Computed values

* amorphous SiO2 with 4.1 Si-CH3 per nm², etch step (*O)2Si(CH3)2 + HF(g) + H2O(g) → (*O)2SiF(CH3) + CH4(g) + H2O(g) (HF replacing CH3, with H2O as the proton's relay), at the Si that starts bonded to O at 1.64, O at 1.65, C at 1.84 and C at 1.85 Å, whose 1.85 Å bond breaks, 1.45 nm² cell: HSE06-D3(BJ)//r²SCAN+rVV10 with a ωB97M-V cluster correction (remark: not checked against measurements; one patch of a glass that a learned potential made; one site of one small amorphous model) co-adsorption energy of both molecules before reaction (negative if bound) -1.03 eV